DFT results

We ran SCAN+rVV10 on Cs2Ga2BiAsO in Cm and found that its ΔH_mix relative to Cs2Ga2As2O (C2/m) and Cs2Ga2Bi2O (C2/m) is 30.43 meV per atom.